Formula; Symmetry; Method; Remark; Result
colquiriite-type LiSrAlF₆; -; r2SCAN meta-GGA; -; "hole eff. mass (ab plane) 28 m₀; m*h,∥c 18 m₀"
Li₃NpPu₂Te₆; #12; r2SCAN+rVV10; -; saturation magnetization 0.46 T
Mg₂Ag₂Al; #71; r2SCAN meta-GGA; -; "energy width ΔE of the hyperbolic window 0.00 eV; average imaginary part of the interband relative permittivity (800–2500 nm) 34"
LiSb₄F₁₃; #82; r2SCAN meta-GGA; -; "principal component of the electric field gradient at the lithium site -0.09 ×10²¹ V/m²; η of the EFG at Li 0.00; Li NQCC (absolute value) 0.087 MHz; max. NQR freq. (Li) 0.044 MHz; principal component of the electric field gradient at the antimony site -34.5 ×10²¹ V/m²; η of the EFG at Sb 0.16"
BaMgS₂; #62; r2SCAN+rVV10; -; "elastic tensor component C44 42.3 GPa; elastic tensor component C55 9.2 GPa; elastic tensor component C66 26.5 GPa"
C₁₂H₁₄N₆Ni; #2; r2SCAN+rVV10; -; E(VB) − E(VB−1) 0.67 eV
C20H17NO8S2; P1; r2SCAN+rVV10; -; incompressibility 11 GPa
Mg₅Zn₃In₃; #1; r2SCAN meta-GGA; -; "plasma frequency 6.64 eV; Fermi-surface rms average of vF 10.3 ×10⁵ m/s; electrical resistivity times electron MFP 12.1 ×10⁻¹⁶ Ω m²; minimum unscreened plasma frequency 5.95 eV; ħω_p (max) 7.09 eV; resistivity scaling figure of merit ρλ for the best axis 10.8 ×10⁻¹⁶ Ω m²"
Tl2Ti2O7; C2/m; r2SCAN meta-GGA; -; "me* (20° from [100]) 0.46 m₀; electron effective mass at 20° from c* 1.3 m₀; effective electron mass in the b direction 1.3 m₀"
Mg₃Ga₂; #127; r2SCAN meta-GGA; -; formation energy -0.12 eV per atom
SrLaAgZn; P4mm; r2SCAN meta-GGA; -; "L* value 81; CIE 1976 a* coordinate 0.00; b* 10; C* 10"
Ce₂ZrSe₅; #62; r2SCAN shifted to the HSE06 gap; -; "calculated excess of the optical onset over the energy gap 0.13 eV; energy at which direct absorption first reaches 10 per micrometre 2.66 eV; α_direct at λ = 589 nm 2.0 per μm; limiting efficiency of a 0.5-micrometre-thick solar cell based on the direct absorption spectrum 28.5 %"
Y₂CoSb; #11; r2SCAN meta-GGA; -; "Y-4d N(EF) per eV per Y atom 0.66; Co-3d N(EF) per eV per Co atom 0.61; Sb-5s N(EF) per eV per Sb atom 0.015; Sb-5p N(EF) per eV per Sb atom 0.099"
PbO; #42; r2SCAN + spin-orbit coupling; -; "valence-band spin splitting 0.00 meV; conduction band spin-splitting energy 120 meV"
La₂ZnIn; #123; r2SCAN meta-GGA; -; magnetic moment 0.00 μB per atom
Ti₂Mn₂CoRhGe₂; #115; r2SCAN meta-GGA; -; "Ge NQCC (absolute value) 3.65 MHz; max. NQR freq. (Ge) 0.558 MHz"
Ba₂AuIn₇; #99; r2SCAN meta-GGA; -; DOS(EF) 0.35 per eV per atom
Zr2ZnSi; P21/m; r2SCAN meta-GGA; metallic, and in good metals electrons carry most of the heat; "K/G 1.57; vl 6.24 km s⁻¹; transverse wave speed cT 3.66 km s⁻¹; Debye velocity 4.06 km s⁻¹; T_Debye 458 K; minimum lattice thermal conductivity 1.1 W m⁻¹ K⁻¹"
LaIrPd; #74; r2SCAN meta-GGA; -; "reflectance at a wavelength of 450 nm 51 %; reflectance at a wavelength of 550 nm 55 %; reflectance at a wavelength of 633 nm 59 %; reflectance at a wavelength of 650 nm 60 %"
CaGe₂Br₆; #12; r2SCAN+rVV10; -; "Ge NQCC (absolute value) 3.38 MHz; max. NQR freq. (Ge) 0.561 MHz"
ZnInAlTeSe₃; #1; r2SCAN+rVV10 shifted to the HSE06 gap; -; "n(589 nm) at 52° from the a axis 2.82; RI at 589 nm (vibration direction 53° from b) 2.85; n(589 nm) at 44° from the a axis 3.01"
Mn3Cr3W2O16; P1; r2SCAN+U shifted to the HSE06 gap; -; "long-wavelength index of refraction 2.39; optical dielectric constant 5.71; refractive index at 589 nm 2.68; long-wavelength refractive-index anisotropy 0.133; 589 nm birefringence 0.262; energy at which direct absorption first reaches 1 per micrometre 2.00 eV"
Ag₂SnSbTe₄; #10; r2SCAN+rVV10; -; formation energy -0.16 eV per atom
MgCo4Si6; I-42m; r2SCAN meta-GGA; -; "minimum cobalt–silicon bond distance d_min 2.20 angstrom; minimum magnesium–cobalt bond distance d_min 2.73 angstrom"
Rb₃Y₂ScS₆; #12; r2SCAN+rVV10; -; cell volume per atom 26.0 Å³ per atom
LaPt₅Si₂; #71; r2SCAN meta-GGA; -; "La-5d N(EF) per eV per La atom 0.36; La-4f N(EF) per eV per La atom 0.062; Pt-5d N(EF) per eV per Pt atom 0.33; Si-3p N(EF) per eV per Si atom 0.28"
CuUBr₆; #5; r2SCAN+U+rVV10; -; magnitude of ms(U) with SOC 1.10 μ_B
Li₄ReO₅; #2; r2SCAN meta-GGA; -; saturation magnetization 0.13 T
Ti₆VS₁₂; #12; r2SCAN meta-GGA; -; "mean Bader charge on titanium atoms 1.80 e; mean Bader charge on vanadium atoms 1.41 e; mean Bader charge on sulfur atoms -1.02 e"
LaBO₃; #2; r2SCAN meta-GGA; -; "K/G 2.51; vl 5.46 km s⁻¹; transverse wave speed cT 2.78 km s⁻¹; Debye velocity 3.12 km s⁻¹; T_Debye 394 K; minimum lattice thermal conductivity 1.1 W m⁻¹ K⁻¹"
Y₂Zn₂In; #65; r2SCAN meta-GGA; -; "principal component of the electric field gradient at the yttrium site -1.90 ×10²¹ V/m²; η of the EFG at Y 0.01; principal component of the electric field gradient at the zinc site -4.61 ×10²¹ V/m²; η of the EFG at Zn 1; Zn NQCC (absolute value) 13.6 MHz; max. NQR freq. (Zn) 3.60 MHz"
C₈H₆ClN₃O₂S₄; #2; r2SCAN+rVV10; -; "elastic shear modulus 4.9 GPa; Young's modulus E 13.1 GPa; Poisson's ratio (μ) 0.33; calculated density 1.79 g cm⁻³; bulk modulus 11.5 GPa; universal anisotropy index (5G_V/GR + KV/KR − 6) 3.6"